Calculated properties

Rb₂Pt in Fm3̄m, No. 225 | HSE06 hybrid DFT | calculated E_gap 2.34 eV
Cs₂Hf₄O₉ in C2/m, No. 12 | r2SCANh | calculated E_gap 5.78 eV
MnMoN₂ in R3m, No. 160 | r2SCAN meta-GGA | calculated E_gap 0.79 eV
NaLaMg₇As₆ in P312, No. 149 | r2SCAN meta-GGA | calculated E_gap 1.42 eV
Bi₅Cu₄S₁₀ in C2/m, No. 12 | DFT (PBE) | calculated E_gap 0.00 eV
AgScP2S6 in P-31c | HSE06 hybrid DFT | calculated E_gap 2.96 eV
PtSnSb in P2₁3, No. 198 | r2SCAN meta-GGA | calculated E_gap 0.00 eV
Mg2ScNbO6 in R3 | r2SCANh | calculated E_gap 5.21 eV